Computed values

Formula	Space group	Functional	Remark	Energy of mixing from Y3Pt2Ag3 and Y3Ni2Ag3 in the P-62m structure [meV/atom]
Y₃NiPtAg₃	P-62c	TM	doubtful: it includes the strain energy of another functional's geometry	5.629